At the transition-state theory on rev-vdW-DF2//r2SCAN+rVV10 level, the reaction [C4H10O3Si]H* + MoCl5 → [C4H10O3Si]MoCl4* + HCl at a full inhibitor layer of butyltrihydroxysilane (bound by Si(nBu)(OH)3 → SiC4H11O3* + ½ H2; 5.6 per nm²), less one molecule per cell, on pristine TiN(100) (1.78 nm² cell, gas at 10 Pa) (remark: not checked against measurements; the adsorbed precursor is ionized, so this holds only at about one per cell; with estimated vibrations) shows an Arrhenius activation energy referenced to the adsorbed state at 400 °C of 1.91 eV and a log10[k(400 °C)/s⁻¹] for the adsorbed precursor state reacting of -3.5.